Within r²SCAN, LuAsO4 (space group I41/a) is found to have a calculated energy band gap of 4.60 eV. Within r²SCAN, orthorhombic HfTcSb (space group Pnma) is found to have a DOS(E_F) of 0.11 per eV per atom. Within GGA-PBE, trigonal Y4ScGe3 (space group P-31m) is found to have a net magnetization of 0.00 Bohr magnetons per atom. Within GGA-PBEsol, hexagonal CaRh6Si3B (space group P-6m2) is found to have a logarithmic average phonon frequency ω_log of 19.4 meV and a twice the first moment of the Eliashberg function α²F(ω) of 190 meV². Within r²SCAN, PtSi (space group P213) is found to have a net magnetization of 0.00 Bohr magnetons per atom. Y4NiCu3Si4 (space group P-6m2) was studied in GGA-PBEsol, where its net magnetization equals 0.00 Bohr magnetons per atom. Within r²SCAN, matlockite-type SrIF is found to have a static ε_r of 6.9. trigonal Sr2Ni5Si3 (space group P-3m1) was studied in r²SCAN, where its density equals 5.48 g/cm³, its energy relative to competing phases equals 23 meV per atom, its cohesive energy E_c equals 4.61 eV atom⁻¹ and its DOS(E_F) equals 0.50 per eV per atom.